First-principles data

1. a bilayer of H-MoSeTe (Se-Mo-Te from the bottom) midway between AbA BaB and AbA CbC stacking, sites lettered from the bottom, anions in capitals: HSE06-D3(BJ) on r2SCAN+rVV10 geometries (remark: not checked against measurements; sensitive to the layer spacing, which this method didn't relax) energy relative to AbA BaB stacking 49.55 meV per unit cell